Si(111) with CH$_{3}$ chemisorbed on all top-layer Si atoms, one per atom, surface Si atom (bonded to 3 Si, and to F of the adsorbate; 2.0 Å below the adsorbate-free surface's top heavy atom) beside reacted XeF2 (split into Xe (with no bond to the surface), CH3F (with CH3 from the slab, with no bond to the surface) and F (on Si)), θ = 0.87 nm⁻² by PBEsol ΔSCF on r2SCAN+rVV10 geometries (remark: its lab check passed, but had no case like this; other products may be lower) → Si 2p3/2 binding energy (referenced to the vacuum level of the adsorbate-free surface, calibrated to one measured line) 104.25 eV, Si 2p3/2 chemical shift referenced to the substrate's own Si 2p3/2 line 1.05 eV